[r2SCAN] Mo₂As₂O (0001) surface [No. 166], 12.6 Å thick film (remark: doubtful: it includes the strain energy of another functional's geometry): γ_surf = 0.55 J/m2
[r2SCAN] perovskite gadolinium scandium oxide (001) surface, 10.9 Å thick film (remark: doubtful: it includes the strain energy of another functional's geometry): γ_surf = 1.51 J/m2
[r2SCAN] ordered Mg₀.₈Zn₀.₂O (100) surface [No. 12], 12.9 Å thick film: γ_surf = 3.34 J/m2
[PET-OMat-S+D3(BJ) (machine-learned potential)] ordered Cd₀.₂₅Zn₀.₇₅S (112̄0) surface [No. 156], 5.9 Å thick film: γ_surf = 0.61 J/m2
[PBE] β-InGaO₃ (100) surface, 19.4 Å thick film: γ_surf = 0.40 J/m2
[MACE-MPA-0 (machine-learned potential)] lithium titanium oxide (LiTiO₂) [No. 123], (110) face, 6.3 Å thick film: γ_surf = 0.53 J/m2
[PBEsol] ordered In₀.₇₅Al₀.₂₅N (112̄0) surface [No. 156], 3.4 Å thick film: γ_surf = 1.21 J/m2
[SevenNet-0 (machine-learned potential)] ordered SrHf₀.₅Ti₀.₅O₃ (100) surface [No. 87], 11.2 Å thick film: γ_surf = 1.01 J/m2
[PBE+D3] rhombohedral lanthanum aluminum oxide (112̄0) surface, 5.4 Å thick film (remark: doubtful: it includes the strain energy of another functional's geometry): γ_surf = 1.68 J/m2
[PBEsol] CsNiCl3 [P63/mmc], (11-20) surface, 10.6 Å film: γ_surf = 0.19 J/m2
[PBEsol] W2CoNi [Pmmm], (110) surface, 4.3 Å film: γ_surf = 2.81 J/m2
[PBE] platinum telluride (PtTe) [No. 166], (101̄1) face, 6.8 Å thick film (remark: doubtful: it includes the strain energy of another functional's geometry): γ_surf = 0.57 J/m2
[PBE] MgSnN₂ (magnesium tin nitride) [No. 156], (112̄0) face, 8.6 Å thick film: γ_surf = 1.27 J/m2
[PBEsol] HfNi3 [R-3m], (0001) surface, 19.0 Å film: γ_surf = 2.41 J/m2
[PBEsol] intermetallic ScPdZnAl (110) surface [No. 216], 11.3 Å thick film (remark: doubtful: it includes the strain energy of another functional's geometry): γ_surf = 1.42 J/m2
[optB88-vdW] intermetallic MoSn₂ (0001) surface [No. 180], 7.4 Å thick film (remark: doubtful: it includes the strain energy of another functional's geometry): γ_surf = 1.20 J/m2